First-principles data

triclinic Al1 Se3 Te1 Tl1 Zn1 (P1), (001)-plane biaxial strain: -1% by DFT (LDA) -> theoretical E_gap 0.51 eV
NbZn3Pt4 (I4/mmm) by DFT-HSE06 -> theoretical E_gap 0.00 eV